DFT (r2SCAN) run on IrAlYO6 in P-31c, No. 163, evaluated at temperature T = 300 K finished: frequency ω at which the normalized cumulative κ_L of 100 nm grains reaches 50% = 90 cm⁻¹, frequency ω at which the normalized cumulative κ_L of 100 nm grains reaches 90% = 203 cm⁻¹
DFT (r2SCAN) run on Si in P21/m finished: frequency of the highest polar LO mode = 514 cm⁻¹ [experiment: Si (Fd-3m): zone-centre LO phonon = 526 cm⁻¹]
DFT (r2SCAN) run on RuMgO4 in Pnc2, No. 30 finished: volume = 10.5 Å³ per atom
DFT (r2SCAN) run on BaScSe2F in P4/mmm, at 600 K finished: a-axis lattice thermal conductivity of a single 100 nm grain = 1.6 W/m·K, intragranular κ_lat along the b axis (grain size 100 nm) = 1.6 W/m·K, c-axis κ_ph within one 100 nm crystallite = 3.1 W/m·K
r²SCAN + SOC run on SnTiCa2Si2O10 in P-1, No. 2, holes in the valence band finished: 600 K Seebeck coefficient when doped to 1e+18 carriers per cubic centimeter = 801 μV K⁻¹, 600 K Seebeck coefficient when doped to 1e+19 carriers per cubic centimeter = 603 μV K⁻¹, 600 K Seebeck coefficient when doped to 1e+20 carriers per cubic centimeter = 404 μV K⁻¹, 600 K Seebeck coefficient when doped to 1e+21 carriers per cubic centimeter = 204 μV K⁻¹
DFT (r2SCAN) run on VTaCu6S8 in P-4m2, No. 115, evaluated at temperature T = 600 K finished: median free path ℓ of the phonons that carry heat = 41 nm, median speed of heat-carrying phonons = 2.1 km s⁻¹, median relaxation time τ of the heat carriers = 14 ps
r²SCAN+U and HSE06 run on cubic perovskite cesium manganese fluoride finished: ε_∞ = 2.47, ionic permittivity = 5.33, RI = 1.57, birefringence magnitude = 0.000, below-gap reflectance = 0.049, α_el = 6.38 Å³ per formula unit [experiment: CsMnF3 (phase not stated): refractive index = 1.527 (298 K, mean index)]
r²SCAN+U and HSE06 run on NiMnO2(OH) in Cmc21 finished: maximum thickness-shear-mode (TSM) coupling coefficient k² = 1.6 %, largest effective e_31 of a substrate-clamped film = 0.45 C/m2, maximum energy harvesting figure of merit = 2.6 GPa
HSE06 + SOC run on Bi2La4O9 in P1, No. 1, n-type conduction finished: 300 K Seebeck coefficient when doped to 1e+18 carriers per cubic centimeter = -546 μV K⁻¹, 300 K Seebeck coefficient when doped to 1e+19 carriers per cubic centimeter = -349 μV K⁻¹, 300 K Seebeck coefficient when doped to 1e+20 carriers per cubic centimeter = -169 μV K⁻¹, 300 K Seebeck coefficient when doped to 1e+21 carriers per cubic centimeter = -46 μV K⁻¹
r²SCAN + SOC run on CaSr8P6 in R-3, No. 148 (remark: The undoped crystal's own electrons and holes change the coefficient by 10 μV/K or more up to 10¹⁸ per cm³ at 900 K, and the second set's often at heavier doping and lower temperature too. Those values hang on the gap, and on giving electrons and holes the same relaxation time. r2SCAN usually makes a gap too narrow. HSE06 gives these bands a gap of 1.23 eV) finished: carrier concentration n = p in the undoped material at 600 K = 7.2e+15 per cm³, carrier concentration n = p in the undoped material at 900 K = 2.8e+17 per cm³
DFT (r2SCAN) run on MoW3 in P4/mmm, No. 123 finished: plasma frequency ω_p = 7.5 eV, v_F,rms = 0.90 ×10⁶ m/s, N_↑(E_F) + N_↓(E_F) = 0.42 per eV per atom, Eliashberg coupling constant λ = 0.30, electron-phonon coupling parameter for transport = 0.29, median phonon energy weighted by α_tr²F(ω)/ω = 21 meV
r²SCAN+rVV10 run on Ag2CdSnSe4 in I-42m finished: theoretical direct gap E_g^dir = 0.14 eV, bandgap calculated with spin–orbit coupling (SOC) = 0.08 eV